Crystal & Symmetry & Case & Functional & Average volume per atom [Å^3/atom] \\
\hline
lithium scandium tetrafluoride & #166 & at 1.5 gigapascals & BLYP & 11.5 \\
Ga3ScO6 & #148 & ordered R-3 structure with 50% unlike-atom pairs & MACE-MPA-0+D3(BJ) (machine-learned potential) & 10.3 \\
B20 cobalt monosilicide & #198 & - & SCAN & 10.4 \\
Pt2SiO4 & #227 & - & PET-OMat-S (machine-learned potential) & 11.9 \\